Computed values

- HgICl (space group I-4m2): HSE06+D3 enthalpy of formation -0.54 eV/atom